Calculated properties

GFN1-xTB (tight binding) gives Pt4SeS3 [Pm-3m] (remark: doubtful: the cell and its end members may not have kept one structure) an energy of mixing from PtS and PtSe in the Fm-3m structure of 7.123 meV/atom.